Calculated properties

When BaNb6AgO9 in I212121, #24 (far configuration) is calculated with HSE06, the near-Fermi-level density of states (DOS, window half-width ≈ 0.4 eV) is 0.241 states/eV per atom.
We ran LDA on the point defect Cd_Li in K5LiSb2 in R-3m, #166 (1 out of 4) (remark: doubtful: it includes the strain energy of another functional's geometry) and found that its ΔE_sub is 1.05 eV.
We ran PBEsol on the point defect Mg_Cu (next to 3 Ag and 9 Cu) in Co2AgCu in P3m1, #156 (Mg doping level: 16.7%) and found that its near-Fermi-level density of states (DOS, window half-width ≈ 0.4 eV) is 0.791 states/eV per atom, its spin polarization near EF is -54.92 %, its net spin magnetization integrated over the cell is 19.6 Bohr magnetons and its maximum local spin moment is 1.746 Bohr magnetons.
When Ti3Ni2 in P4/mmm is calculated with PET-MAD-S 1.6 (machine-learned potential), the average volume per atom is 14.1 Å³/atom.
We ran r2SCAN+D3(BJ)-ATM on a (111)-oriented MoO2 surface in Fm-3m, #225 (d_slab = 8.5 Å) and found that its maximum local spin moment is 1.429 Bohr magnetons.
We ran r2SCAN+D3(BJ) on a sheet of YTeBr in Pmmn (2 layers) and found that its ionization potential is 5.76 eV.
We ran HSE06 on a (100)-oriented RbLi2F3 surface in I4/mmm, #139 (d_slab = 7.7 Å) and found that its calculated min. direct gap is 7.559 eV.
When the point defect Sc_Nb (site 1 of 3) in Nb5Ru in C2/m, #12 (1 out of 20) is calculated with PET-OMat-S (machine-learned potential), the ΔE_sub is 0.10 eV.
When the (101) surface of TaWSi4 in P4/mmm (12.0 Å film) is calculated with WC (remark: doubtful: it includes the strain energy of another functional's geometry), the surface energy is 2.37 J/m^2.
When a (11-20)-oriented CrIr surface in P-6m2, #187 (d_slab = 9.3 Å) is calculated with HSE06, the near-Fermi-level density of states (DOS, window half-width ≈ 0.2 eV) is 0.604 states/eV per atom.
When a (110)-oriented Cu4As surface in I4/m, #87 (d_slab = 8.2 Å) is calculated with r2SCAN+D3(BJ), the work function is 5.17 eV.
We ran HISS on a (110)-oriented Fe3CoPt4 surface in P4/mmm, #123 (d_slab = 7.6 Å) (remark: doubtful: the cells may be in different spin or electronic states, so their differences needn't come from the stated change) and found that its near-Fermi-level density of states (DOS, window half-width ≈ 0.2 eV) is 0.269 states/eV per atom, its spin polarization near EF is -36.42 % and its maximum local spin moment is 3.604 Bohr magnetons.